DFT results

CrTiTaC3 (space group Imm2)
functional: HISS
calculated band gap: 0.00 eV

Al2BP3 (space group P3m1)
functional: DFT-PBEsol
calculated band gap: 0.83 eV

Ca4BiTe2Br (space group I4/mmm), at 2 GPa
functional: LDA+SOC
calculated band gap: 0.59 eV

CuIn3P2Se2 (space group P-4m2)
functional: HSEsol
calculated band gap: 0.78 eV